Computed values

When MnYSi (space group P4/nmm, no. 129) is calculated with revTPSS, the calculated band-gap energy is 0.00 eV.